Computed values

Within HSE06 ΔSCF on r²SCAN+rVV10 geometries, a surface Ge atom (bonded to 3 Ge, and to C of the adsorbate; 0.4 Å below the adsorbate-free surface's top heavy atom) beside reacted GaMe3 (split into C2H6Ga (on Ge) and CH3 (on Ge)) on bare (100)-oriented germanium surface with asymmetric dimers in a primitive (2×2) pattern (surface concentration Γ = 0.78 nm⁻²) (remark: its lab check passed, but had no case like this; a 3p hole stands in for the 3d one; other products may be lower) is found to have a Ge 3d5/2 BE (vs. E_vac of the adsorbate-free surface, one-point calibration to experiment) of 33.80 eV and an EB(Ge 3d5/2) − EB(substrate Ge 3d5/2) of -0.02 eV.
A surface Ge atom (bonded to H and 2 Ge, and to Zn of the adsorbate; 0.2 Å above the adsorbate-free surface's top heavy atom) beside reacted ZnEt2 (split into C2H5Zn (on Ge) and C2H5 (on Si)) on Si0.5Ge0.5(100)-(2×1):H with one H per dimer atom (surface concentration Γ = 0.82 nm⁻²) was studied in r²SCAN ΔSCF on r²SCAN+rVV10 geometries (remark: its lab check passed, but had no case like this; one random arrangement of the alloy; a 3p hole stands in for the 3d one; other products may be lower), where its Ge 3d5/2 BE (vs. E_vac of the adsorbate-free surface, one-point calibration to experiment) equals 33.61 eV, its EB(Ge 3d5/2) − EB(substrate Ge 3d5/2) equals -0.02 eV, its initial-state component of the Ge 3d5/2 binding energy shift with respect to the substrate line equals -0.21 eV and its final-state term of ΔEB(Ge 3d5/2) relative to the substrate peak equals 0.19 eV.